DFT results

Calculations on the reaction Hf(OtBu)4 → Hf(OtBu)3* + OtBu* (Hf(OtBu)4 = tetrakis(tert-butoxo)hafnium) on bare noncrystalline HfO2 (1.19 nm² cell) with r2SCAN+rVV10 (remark: not checked against measurements; one patch of a glass that a learned potential made) yield a reaction energy with the products still adsorbed, referenced to the separated reactants of -3.72 eV.

Calculations on the reaction Ru(cymene)(chd) → Ru(cymene)* + chd* (Ru(cymene)(chd) = (1,3-cyclohexadiene)(p-cymene)ruthenium) at a full inhibitor layer of bis(dimethylamino)dimethylsilane (bound by SiMe2(NMe2)2 → SiC4H12N* + C2H6N*; 1.1 per nm²) on clean (100)-oriented TiN surface (1.78 nm² cell) with optB88-vdW//r2SCAN+rVV10 (remark: not checked against measurements; a spectator ligand has slipped on or left its metal; other bonds change too) yield a reaction energy with the products still adsorbed, referenced to the separated reactants of -0.11 eV.